Computed values

Calculations on B2 nitinol (Pm-3m) with r2SCAN (remark: doubtful) yield an energy relative to the P4/nmm phase of -52.88 meV/atom.
Calculations on NaCrSe2 (P-3m1) with PBEsol+DMFT yield a largest long-lived d-shell local moment in the paramagnetic state of 3.197 Bohr magnetons and a largest instantaneous d-shell magnetic moment of 3.396 Bohr magnetons.
With r²SCAN+SOC, we obtain for Cu2 N2 Ti1 (P-3m1) a DOS within ~0.2 eV of E_F of 0.184 states/eV per atom.
Calculations on Ca2 Co1 Ni3 (C2/m) (uniaxial strain ε = +1.2% along [010]) with SevenNet-0 (machine-learned potential) yield a V/N of 16 Å³/atom.